Crystal & System & Theory & Remark & εF − εc for the undoped host with a jellium background at matched electron concentration [eV] \\
\hline
Sb-doped diamond (Fd-3m) with [Sb] = 1.4×10²¹ cm⁻³ (0.781 at.% on C sites) & periodic array of neutral dopants, at the undoped r2SCAN lattice, no spin-orbit coupling & HSE06 on r2SCAN geometries & not checked against measurements & 0.287 \\